Calculated properties

methylated amorphous SiO2 (a model of SiOCH), with 2.8 Si-CH3 and 1.4 OH per nm², carrying the product of O-H* + RuCp2 → O-Ru(C5H5)* + CpH, reaction Ru(C5H5)* + H2 → RuH* + CpH, in-plane cell area 1.45 nm², pressure of the gas 10 Pa
functional: transition-state theory on rev-vdW-DF2//r²SCAN+rVV10
remark: not checked against measurements; one patch of a glass that a learned potential made; the slab may have a lower form; with estimated vibrations
Ea,des of the gaseous product at 250 °C (Arrhenius): 3.16 eV
250 °C desorption rate constant of the gaseous product, as log10(k/s⁻¹): -11.9